DFT results

formula; symmetry; case; functional; remark; result
amorphous oxide of Ga and Zn in the atomic ratio 1:1; -; "Ga atom (with a share of the trapped electrons; neighbours O at 1.86, 1.91 and 1.93 Å; nearest metal Zn at 2.43 Å; 1.45 Å from the defect) at an O vacancy (charge 0; the missing O was bonded to 1 Ga and 2 Zn; nearest metals Ga at 1.4 Å, Zn at 1.5 Å, Zn at 1.8 Å, Ga at 3.3 Å and Ga at 3.4 Å)"; r2SCAN ΔSCF; "not checked against measurements; a learned potential made the glass"; Ga 2p chemical shift in binding energy, referenced to the average of all Ga sites in the defect-free film -0.01 eV
amorphous In-Ga-Zn-O (In:Ga:Zn = 1:3:2); -; metal with a share of the trapped electrons at an O vacancy (charge 0); r2SCAN ΔSCF; "not checked against measurements; a learned potential made the glass; some sites include a lasting rearrangement of the glass"; "Ga 2p ⟨ΔE_b⟩ over 35 Ga sites (zero at the mean Ga binding energy of the film without defects) -0.32 eV; lowest Ga 2p binding energy shift among 35 Ga sites with respect to the Ga average in the defect-free film -0.77 eV; shift in Ga 2p core-electron binding energy (ΔCEBE) from the Ga average of the film without defects, maximum of 35 gallium sites 0.25 eV; 1-standard-deviation spread of the Ga 2p XPS chemical shift over the 35 sites at which that atom is gallium 0.25 eV; mean Ga 2p core-level binding-energy shift over the 32 sites bonded to 3 O (relative to the Ga mean in the defect-free film) -0.33 eV; mean Ga 2p core-level binding-energy shift over the 3 sites bonded to 4 O (relative to the Ga mean in the defect-free film) -0.22 eV"
amorphous In-Ga-Zn-O (In:Ga:Zn = 1:4:1); -; "Ga atom (with a share of the trapped electrons; neighbours O at 1.92 and 2.04 Å; nearest metal Zn at 2.68 Å; 2.22 Å from the defect) at an O vacancy holding one H (charge -1; as H on metal; the missing O was bonded to 1 In, 2 Ga and 1 Zn; nearest metals Zn at 2.1 Å, In at 2.2 Å, Ga at 2.2 Å, Ga at 2.8 Å and Zn at 3.1 Å)"; LAK ΔSCF on r2SCAN geometries; "not checked against measurements; a learned potential made the glass; it may ionize in a larger cell; metals trap two of the electrons, and in HSE06 such forms are almost never as stable as charge +1; without the cell's charged background, about 0.2 eV higher per unit of positive charge"; Ga 2p chemical shift in binding energy, referenced to the average of all Ga sites in the defect-free film -0.97 eV
amorphous Ga-Zn oxide (Ga:Zn = 1:5); -; "Ga atom (neighbours O at 1.84, 1.86 and 1.87 Å; H at 1.62 Å; nearest metal Zn at 3.04 Å; 1.62 Å from the defect) at an O vacancy holding one H (charge -1; as H on metal; the missing O was bonded to 2 Ga and 1 Zn; nearest metals Ga at 1.6 Å, Zn at 2.0 Å, Ga at 2.9 Å, Zn at 3.0 Å and Zn at 3.3 Å)"; HSE06 ΔSCF on r2SCAN geometries; "not checked against measurements; a learned potential made the glass; metals trap two of the electrons, and in HSE06 such forms are almost never as stable as charge +1; without the cell's charged background, about 0.2 eV higher per unit of positive charge"; Ga 2p chemical shift in binding energy, referenced to the average of all Ga sites in the defect-free film 0.49 eV
amorphous oxide of Ga and Zn in the atomic ratio 2:1; -; "Ga atom (neighbours O at 1.83, 1.84 and 1.87 Å; H at 1.59 Å; nearest metal Ga at 2.90 Å; 1.59 Å from the defect) at an O vacancy holding one H (charge +1; as H on metal; the missing O was bonded to 2 Ga and 1 Zn; nearest metals Ga at 1.7 Å, Zn at 2.0 Å, Ga at 2.5 Å, Zn at 2.9 Å and Ga at 3.1 Å)"; r2SCAN ΔSCF; "not checked against measurements; a learned potential made the glass; includes a lasting rearrangement of the glass; without the cell's charged background, about 0.2 eV higher per unit of positive charge"; Ga 2p chemical shift in binding energy, referenced to the average of all Ga sites in the defect-free film -0.17 eV
amorphous In-Ga-Zn oxide (In:Ga:Zn = 3:2:1); -; "Ga atom (with a share of the trapped electrons; neighbours O at 1.87, 1.90 and 2.02 Å; nearest metal Zn at 2.52 Å; 3.63 Å from the defect) at interstitial H (charge -1; as a hydroxyl; nearest metals Ga at 2.4 Å, In at 2.8 Å, Zn at 2.9 Å, Zn at 3.0 Å and Ga at 3.6 Å)"; r2SCAN ΔSCF; "not checked against measurements; a learned potential made the glass; it may ionize in a larger cell; metals trap two of the electrons, and in HSE06 such forms are almost never as stable as charge +1; includes a lasting rearrangement of the glass; without the cell's charged background, about 0.2 eV higher per unit of positive charge"; Ga 2p chemical shift in binding energy, referenced to the average of all Ga sites in the defect-free film -0.86 eV
amorphous In-Ga-Zn-O (In:Ga:Zn = 1:2:1); -; "Ga atom (with a share of the trapped electrons; neighbours O at 1.85, 1.92 and 1.97 Å; nearest metal Zn at 2.44 Å; 1.44 Å from the defect) at an O vacancy with one H 2.4 Å away (charge -1; as H on metal; the missing O was bonded to 3 Ga; the metals nearest to the vacant site are Ga at 1.4 Å, Zn at 2.0 Å, Ga at 2.3 Å, Zn at 3.0 Å and Ga at 3.2 Å)"; LAK ΔSCF on r2SCAN geometries; "not checked against measurements; a learned potential made the glass; metals trap two of the electrons, and in HSE06 such forms are almost never as stable as charge +1; without the cell's charged background, about 0.2 eV higher per unit of positive charge"; Ga 2p chemical shift in binding energy, referenced to the average of all Ga sites in the defect-free film -0.59 eV
Al2O3 on InGaZnO4 (both amorphous); -; "Ga atom (bonded to 3 O at 1.88 to 2.10 Å and 1 Zn at 2.46 Å; 1.4 Å from the defect's centre; 2.7 Å into the amorphous InGaZnO4 from the interface) at an O vacancy (charge 0; 3.9 Å into the amorphous InGaZnO4 from the interface) in a stack"; r2SCAN ΔSCF on HSE06 geometries; "atoms' shifts narrowly missed their lab check; one small model of the interface; includes a wider rearrangement of the stack"; change in the same atom's Ga 2p binding energy on introducing the defect -1.01 eV
hexagonal gallium(III) nitride; -; complex formed by a sulfur atom occupying a nitrogen lattice site and a beryllium atom occupying a gallium lattice site, charge 0, atom: Ga with 3 N at 1.91 to 1.92 Å and 1 S at 2.24 Å, 2.2 Å from the defect; HSE06 ΔSCF on r2SCAN geometries; such values missed their lab check, which had only other elements; Ga 2p BE shift vs. pristine crystal 0.29 eV
amorphous In-Ga-Zn-O (In:Ga:Zn = 1:1:2); -; metal atom (of those within 4 Å) whose 1s level changes most at an O vacancy (charge +2); r2SCAN ΔSCF; "not checked against measurements; a learned potential made the glass; without the cell's charged background, about 0.2 eV higher per unit of positive charge; some sites aren't minima in HSE06; most sites include a lasting rearrangement of the glass"; "Ga 2p ⟨ΔE_b⟩ over 6 Ga sites (zero at the mean Ga binding energy of the film without defects) 0.53 eV; lowest Ga 2p binding energy shift among 6 Ga sites with respect to the Ga average in the defect-free film 0.26 eV; shift in Ga 2p core-electron binding energy (ΔCEBE) from the Ga average of the film without defects, maximum of 6 gallium sites 1.03 eV"
amorphous In-Ga-Zn oxide (In:Ga:Zn = 3:1:1); -; "Ga atom (neighbours O at 1.83, 1.84 and 1.86 Å; H at 1.54 Å; nearest metal In at 2.94 Å; 1.54 Å from the defect) at an O vacancy with one H 3.4 Å away (charge -1; as H on metal; the missing O was bonded to 2 In, 1 Ga and 1 Zn; the metals nearest to the vacant site are In at 1.9 Å, In at 1.9 Å, In at 2.5 Å, Zn at 2.5 Å and Ga at 3.3 Å)"; HSE06 ΔSCF on r2SCAN geometries; "not checked against measurements; a learned potential made the glass; metals trap two of the electrons, and in HSE06 such forms are almost never as stable as charge +1; without the cell's charged background, about 0.2 eV higher per unit of positive charge"; Ga 2p chemical shift in binding energy, referenced to the average of all Ga sites in the defect-free film -0.68 eV
SiO2 on InGaZnO4 (both amorphous); -; "Ga atom (bonded to 4 O at 1.81 to 1.91 Å; 3.8 Å from the defect's centre; 2.8 Å into the amorphous InGaZnO4 from the interface) at interstitial O (charge +2; 6.2 Å into the amorphous InGaZnO4 from the interface) in a stack"; HSE06 ΔSCF; "atoms' shifts narrowly missed their lab check; one small model of the interface; includes a wider rearrangement of the stack; an unsure alignment; atoms move off their sites"; change in the same atom's Ga 2p binding energy on introducing the defect 0.31 eV
amorphous In-Ga-Zn-O (In:Ga:Zn = 2:1:2); -; "Ga atom (neighbours O at 1.81, 1.82 and 1.93 Å; H at 1.60 Å; nearest metal Ga at 3.05 Å; 1.6 Å from the defect) at an O vacancy holding one H (charge +1; as H on metal; the missing O was bonded to 1 In, 1 Ga and 1 Zn; nearest metals Ga at 1.7 Å, In at 2.3 Å, Zn at 2.4 Å, In at 3.3 Å and Zn at 3.3 Å)"; HSE06 ΔSCF on r2SCAN geometries; "not checked against measurements; a learned potential made the glass; without the cell's charged background, about 0.2 eV higher per unit of positive charge"; Ga 2p chemical shift in binding energy, referenced to the average of all Ga sites in the defect-free film 0.39 eV
amorphous In-Ga-Zn oxide (In:Ga:Zn = 2:1:1); -; nearest metal to an H on metal at interstitial H (charge -1); r2SCAN ΔSCF; "not checked against measurements; a learned potential made the glass; without the cell's charged background, about 0.2 eV higher per unit of positive charge; some sites include a lasting rearrangement of the glass; most sites probably have a lower form"; "Ga 2p ⟨ΔE_b⟩ over 8 Ga sites (zero at the mean Ga binding energy of the film without defects) -0.13 eV; lowest Ga 2p binding energy shift among 8 Ga sites with respect to the Ga average in the defect-free film -0.83 eV; shift in Ga 2p core-electron binding energy (ΔCEBE) from the Ga average of the film without defects, maximum of 8 gallium sites 0.28 eV"
pseudomorphic Al0.25Ga0.75N on GaN(0001); -; "Ga atom (bonded to 3 N at 1.95 to 2.00 Å; 1.9 Å from the defect's centre; 4.1 Å into the GaN from the interface at the N face (000-1) of GaN) at an N vacancy (charge 0; spin moment 1 μB; 3.6 Å into the GaN from the interface at the N face (000-1) of GaN) in a stack"; PBEsol ΔSCF on HSE06 geometries; "atoms' shifts narrowly missed their lab check; one small model of the interface; the alloy is an ordered stand-in; the mean of any spin-split line; includes a move of the unpaired electrons, which photoemission may not show"; E_B(Ga 2p) − ⟨E_B⟩(Ga 2p inside defect-free GaN) -0.23 eV
alpha-Al2O3; R-3c; Ga on Al's site next to Y on Al's site, charge 0, atom: Ga with 6 O at 1.92 to 2.04 Å, part of the defect; PBEsol ΔSCF on r2SCAN geometries; such values missed their lab check, which had only other elements; Ga 2p core-level shift with respect to Ga_Al in the 0 charge state -0.16 eV